Simulation summary

Compound & Symmetry & Theory & Modulus of elasticity in shear [GPa] & Modulus of elasticity [GPa] & Transverse contraction ratio & Mass density [g/cm³] & Bulk modulus B [GPa] & Universal anisotropy index A^U & experimental value \\
\hline
LaAu₂In & Pmmn, orthorhombic & DFT (r2SCAN) & 12.0 & 34.3 & 0.43 & 11.4 & 72.4 & 7.1 & - \\
Y₃Ag₂Al₉ & Immm, orthorhombic & DFT (r2SCAN) & 56.9 & 140 & 0.23 & 4.46 & 86.5 & 0.13 & - \\
Zr₂O & Pnnm, orthorhombic & DFT (r2SCAN) & 102 & 254 & 0.24 & 6.92 & 165 & 0.02 & - \\
Lu₆MoSb₂ & P6̄2m, hexagonal & r2SCAN+rVV10 & 43.9 & 110 & 0.25 & 10.1 & 71.5 & 0.35 & - \\
SrPd2P2 & P4/mmm & DFT (r2SCAN) & 43.1 & 113 & 0.31 & 6.73 & 99.6 & 0.30 & - \\
Zr5Bi & Cmmm & DFT (r2SCAN) & 30.5 & 82.5 & 0.35 & 7.89 & 94.0 & 6.7 & - \\
KFeHBP₂O₉ & P1̄, triclinic & r2SCAN+U & 39.6 & 99.5 & 0.26 & 3.03 & 64.3 & 0.99 & density 3.031 g/cm³ (triclinic, single crystal, calculated from X-ray cell) \\
Ba₂TaS₄ & I4/mmm, tetragonal & r2SCAN+rVV10 & 35.6 & 91.6 & 0.29 & 5.39 & 70.9 & 0.68 & - \\